Simulation summary

V_O near the a-La$_2$O$_3$/a-SiO$_2$ interface, d = 1.8 Å from interface 1 into a-La$_2$O$_3$, local coordination 4 × La by TASK (remark: one site in one model; the glass itself may hold the carrier; the defect moves or rebonds away from this site; not converged with the cell's size; a lower structure may be missing; the same calculation in HSE06 missed its lab check) => +2/0 trap level above the valence band edge of amorphous La$_2$O$_3$ 4.22 eV
amorphous InGaZnO_x (In/Ga/Zn molar ratio 1/3/2), O atom (bonded to 2 In and 2 Ga; 3.28 Å from the defect) at an O vacancy (charge 0; the missing O was bonded to 1 In and 2 Ga; nearest metals Ga at 1.6 Å, Ga at 1.8 Å, In at 2.5 Å, Ga at 3.0 Å and Zn at 3.2 Å) by HSE06 on r2SCAN geometries (remark: such values missed their lab check; a learned potential made the glass) => ¹⁷O quadrupole coupling C_Q (eQV_zz/h) 3.40 MHz